Simulation summary

DFT (r2SCAN) gives rhombohedral francium copper tin fluoride (Fr2Cu3SnF12) in R-3m a hull distance of 0.0 meV/atom, a mass per unit volume of 5.41 g/cm³ and a ΔHf (incl. SOC) of -2.411 eV/atom.

DFT (r2SCAN) gives tetragonal Ca-Y-Ag compound CaY2Ag3 in P4/mmm a R(450 nm) of 37 %, a R(550 nm) of 39 %, a R(633 nm) of 56 % and a R(650 nm) of 60 %.

r²SCAN+U gives monoclinic potassium thallium plutonium bromide (K2TlPuBr6) in P21/c a hull distance of 22 meV/atom and a mass per unit volume of 4.48 g/cm³.

DFT (r2SCAN) predicts that tetragonal Ag-Au-Zn compound Ag9Au2Zn in P4/mmm has an absorptive part of the interband relative permittivity at 3 eV of 2.2 and an absorptive part of the interband relative permittivity at 5 eV of 4.1.

r²SCAN+rVV10 shifted to the HSE06 gap predicts that tetragonal strontium calcium bromide (Sr2CaBr6) in P42/mnm has a long-wavelength limit of the optical refractive index n∞ of 1.71, a clamped-ion dielectric permittivity ε(∞) of 2.94, a 589 nm refractive index of 1.74, a long-wavelength birefringence of 0.025, a 589 nm birefringence of 0.026 and an Abbe number (νd) of 35.

DFT (r2SCAN) gives tetragonal CeCm4O10 in I4/mmm a magnitude of the Cm spin magnetic moment with spin-orbit coupling of 5.67 μ_B, a size of the spin moment per oxygen atom with spin-orbit interaction included of 0.13 μ_B and a spin contribution to the total magnetic moment with SOC of 23.29 μB per formula unit.

DFT (r2SCAN) gives orthorhombic Y-Ir compound Y6Ir5 in Immm a R(450 nm) of 38 %, a R(550 nm) of 44 %, a R(633 nm) of 57 % and a R(650 nm) of 60 %.

DFT (r2SCAN) gives monoclinic Sr2Ru2Si2C in C2/m a volume per atom of 19.9 Å³ per atom.

hybrid DFT (HSE06) gives LiAs in P21/c a computed minimum direct energy gap of 1.24 eV and a computed band gap with SOC of 0.99 eV.

r²SCAN+U predicts that monoclinic WO(PO4) in C2/c has a Néel temperature of 37 K, a molecular-field ordering temperature of 52 K, a θCW of -11 K, an energy span of the magnon dispersion of 38 meV, a maximum spin-wave velocity of 9.6 km/s and a smallest spin wave velocity of 6.9 km/s.

DFT (r2SCAN) predicts that Cu3Mo2O9 in Pnma has a ratio of bulk to shear moduli (K/G) of 1.91, a longitudinal speed of sound of 4.60 km/s, a shear sound velocity of 2.56 km/s, an average elastic wave velocity vm of 2.85 km/s, a TD of 353 K and a κ_min of 0.94 W/mK.

DFT (r2SCAN) predicts that tetragonal Ti-Fe-Ni compound Ti2FeNi in P4/mmm has an unscreened intraband plasma energy of 5.26 eV, an energy of the lowest-lying plasmon of 15.41 eV, a solar-weighted absorptance of an optically thick sample of 43 %, a visible transmittance T_vis at a film thickness of 10 nm of 24 %, a width of the hyperbolic region of 0.00 eV and an interband ε2 averaged over 800–2500 nm of 24.